| Formula | System | Method | Remark | Result |
|---|---|---|---|---|
| m-HfO2(-111) with surface hydroxyls present as bridging OH (2.3 nm⁻²) and terminal OH (2.3 nm⁻²) | reaction Ru(EtCp)2 → Ru(EtCp)* + EtCp* (Ru(EtCp)2 = bis(ethylcyclopentadienyl)ruthenium), in-plane cell area 1.31 nm², pressure of the gas 10 Pa | transition-state theory on HSE06-D3(BJ)//r2SCAN+rVV10 | r2SCAN+rVV10 missed its lab check on sticking probabilities; with estimated vibrations | log10 of the forward rate constant from the adsorbed state (s⁻¹) at 250 °C -13.6 |
| clean W(110) | Mo(CO)6 adsorbed on a full inhibitor layer of benzenethiol (bound by PhSH → C6H5S* + ½ H2; 2.0 per nm²), less one molecule per cell,, in-plane cell area 1.48 nm², pressure of the gas 10 Pa | transition-state theory on rev-vdW-DF2//r2SCAN+rVV10 | not checked against measurements; the adsorbed molecule has taken so much charge that it has all but reacted; with estimated vibrations | log10 of the equilibrium fractional coverage by the intact molecule at 250 °C, ignoring reactions 0.0 |
| amorphous SiO2 with 4.1 OH/nm² | reaction Ir(MeCp)(chd) → Ir(MeCp)* + chd (Ir(MeCp)(chd) = (1,3-cyclohexadiene)(methylcyclopentadienyl)iridium), in-plane cell area 1.45 nm², pressure of the gas 10 Pa | transition-state theory on ωB97M-V//r2SCAN+rVV10 | r2SCAN+rVV10 missed its lab check on sticking probabilities; one patch of a glass that a learned potential made; the products lie above the transition state; the slab has a lower form; with estimated vibrations | log10 of the forward rate constant from the adsorbed state (s⁻¹) at 250 °C -9.4 |
| clean Ru(0001) | reaction Ru(tmm)(CO)3 → C7H5O3Ru* + H* (by C-H scission; Ru(tmm)(CO)3 = tricarbonyl(trimethylenemethane)ruthenium) at a full inhibitor layer of pinacolborane (bound by HBpin → BC6H12O2* + ½ H2; 2.5 per nm²), slab cell with a surface area of 1.57 nm² | r2SCAN+rVV10 | not checked against measurements; the inhibitors move aside, over an unknown barrier | final-state energy with products adsorbed, relative to reactants at infinite separation 0.19 eV |
| bare TiN(100) slab | reaction [C4H9S]* + InMe3 → Me* + [C4H9S]InMe2 (InMe3 = trimethylindium) at a full inhibitor layer of butanethiol (bound by BuSH → C4H9S* + ½ H2; 5.6 per nm²), slab cell with a surface area of 1.78 nm² | r2SCAN+rVV10 | not checked against measurements; in the adsorbed product the ligand only bridges to the surface; other bonds change too; the reference layer relaxed to a lower form | final-state energy with products adsorbed, relative to reactants at infinite separation 1.11 eV |